With HSE, we obtain for monoclinic trilithium niobate in C2/m a calculated band gap of 5.78 eV. Calculations on Cs2TlGaO4 in I-4 with HSE yield a calculated band gap of 2.88 eV. Calculations on orthorhombic HgCd2BeTe4 in Pmc2_1 with r2SCAN+rVV10 yield a calculated band gap of 1.15 eV. With r2SCAN+U+rVV10, we obtain for CaMnAl2O6 in P21/c a calculated band gap of 2.81 eV. With GW (G0W0 from r2SCAN), we obtain for rhombohedral beryllium silicon nitride in R32 a calculated band gap of 5.76 eV. Calculations on tetragonal Pd2CoIn in I4/mmm with GGA-PBEsol yield a calculated band gap of 0.00 eV. With r2SCAN+U, we obtain for CuFeSc2O6 in Ibca a calculated band gap of 0.99 eV. With HSE, we obtain for orthorhombic lithium nitridoferrate(III) in Ibam a calculated band gap of 3.12 eV. Calculations on Mo9Si in P-4m2 with r²SCAN yield a calculated band gap of 0.00 eV. With HSE06+D3, we obtain for orthorhombic Tl2CdSe2 in Ibam a calculated band gap of 1.34 eV. Calculations on V3O4 in I41/amd with r²SCAN yield a calculated band gap of 0.41 eV. With r2SCAN+rVV10, we obtain for hexagonal MnTaNb2S6 in P6_3/mcm a calculated band gap of 0.00 eV. With r²SCAN, we obtain for trigonal ordered Na0.5Li0.5NbO2 in P-3m1 a calculated band gap of 1.81 eV. Calculations on tetragonal SrAg2F4 in P4/mmm with HSE yield a calculated band gap of 2.51 eV. Calculations on monoclinic Ba4Sb2O9 in P2_1/c (start: r²SCAN) with GW (G0W0 from r2SCAN) yield a calculated band gap of 4.25 eV. Calculations on rhombohedral S6O18 in R-3 with GW (G0W0 from r2SCAN) yield a calculated band gap of 9.60 eV. Calculations on CrGeI4 in P2/m with HSE yield a calculated band gap of 1.92 eV. Calculations on MgZrN2 in R-3m with HSE yield a calculated band gap of 2.08 eV. Calculations on triclinic Ru2Si2O9 in P1 with r2SCAN+rVV10 yield a calculated band gap of 1.02 eV. Calculations on ScCo4Al8 in I4/mmm with r²SCAN yield a calculated band gap of 0.00 eV. With HSE, we obtain for monoclinic Ta2WO8 in Cm a calculated band gap of 3.04 eV. Calculations on hexagonal CoNi6Ga in P-6m2 with r²SCAN yield a calculated band gap of 0.00 eV. With HSE, we obtain for monoclinic AlSbF8 in C2/m a calculated band gap of 6.94 eV. Calculations on Cs3RbGeSi3 in P-43n with HSE yield a calculated band gap of 1.99 eV.